First-principles data

1. AlAs:Sn (F-43m, [Sn] = 1.4×10²¹ cm⁻³, 6.25% of the Al sublattice), periodic array of neutral dopants, at the undoped r2SCAN lattice, site symmetry -43m: r²SCAN (remark: not checked against measurements) mean nearest-neighbor distance of Sn 2.636 Å, displacement of Sn from the lattice site 0.00 Å, mean nearest-neighbor distance of the replaced atom in the undoped host 2.459 Å
2. diamond (Fd-3m) with Sn on 0.781% of the C sites (1.4×10²¹ cm⁻³), periodic array of neutral dopants, at the undoped r2SCAN lattice, site symmetry -43m: r²SCAN (remark: not checked against measurements) mean nearest-neighbor distance of Sn 1.872 Å, displacement of Sn from the lattice site 0.00 Å, mean nearest-neighbor distance of the replaced atom in the undoped host 1.541 Å
3. GaP (F-43m) with Sn replacing 3.12% of the Ga atoms (7.7×10²⁰ cm⁻³), periodic array of neutral dopants, at the undoped r2SCAN lattice, site symmetry -43m: r²SCAN (remark: not checked against measurements) mean nearest-neighbor distance of Sn 2.500 Å, displacement of Sn from the lattice site 0.00 Å, mean nearest-neighbor distance of the replaced atom in the undoped host 2.361 Å